Calculated properties

bare cubic TaN(100), distorted, B atom (in B2H6; bonded to 4 H, and to Ta of the surface) of reacted B2H6 (rearranged), coverage 0.65 per nm²
functional: r2SCAN+rVV10
remark: the thin slab distorts; the surface is metastable, as it has a lower form; other products may be lower
minimum bond distance r_min(B–H): 1.19 Å
largest bonded B–H distance: 1.29 Å
B(adsorbate)-Ta(surface) bond distance: 2.92 Å
height relative to the topmost heavy atom of the surface before adsorption: 2.3 Å

amorphous Al₂O₃ surface with OH at an areal density of 7.2 nm⁻², B atom (in B2H6; bonded to 4 H) of reacted B2H6 (rearranged), areal coverage of 0.90 per square nanometer
functional: r2SCAN+rVV10
remark: one small patch, and a learned potential made the glass; the surface is metastable, as it has a lower form; other products may be lower
minimum bond distance r_min(B–H): 1.21 Å
largest bonded B–H distance: 1.29 Å
height relative to the topmost heavy atom of the surface before adsorption: 0.4 Å

OH-terminated m-ZrO₂(1̄11) (4.5 bridging OH nm⁻²), B atom (in B2H6; bonded to 3 H, and to O of the surface) of reacted B2H6 (rearranged), areal coverage of 0.75 per square nanometer
functional: r2SCAN+rVV10
remark: other products may be lower
minimum bond distance r_min(B–H): 1.20 Å
largest bonded B–H distance: 1.32 Å
B(adsorbate)-O(surface) bond distance: 1.46 Å
height relative to the topmost heavy atom of the surface before adsorption: 0.6 Å

Mo(110), with half a layer of O in threefold hollows (2×1), B atom (in BH3; bonded to 3 H, and to O and Mo of the surface) of reacted B2H6 (split into B2H5 (on Mo and O) and H (on Mo)), coverage 0.89 per nm²
functional: r2SCAN+rVV10
remark: other products may be lower
minimum bond distance r_min(B–H): 1.19 Å
largest bonded B–H distance: 1.31 Å
B(adsorbate)-O(surface) bond distance: 1.44 Å
B(adsorbate)-Mo(surface) bond distance: 2.59 Å
height relative to the topmost heavy atom of the surface before adsorption: 1.3 Å

amorphous SiO₂ surface with OH at an areal density of 4.1 nm⁻², B atom (in BH2; bonded to 2 H, and to O of the surface) of reacted BH3 (split into BH2 (on O) and H (on Si)), areal coverage of 0.69 per square nanometer
functional: r2SCAN+rVV10
remark: one small patch, and a learned potential made the glass; the surface is metastable, as it has a lower form; other products may be lower
minimum bond distance r_min(B–H): 1.19 Å
largest bonded B–H distance: 1.20 Å
B(adsorbate)-O(surface) bond distance: 1.37 Å
height relative to the topmost heavy atom of the surface before adsorption: -0.5 Å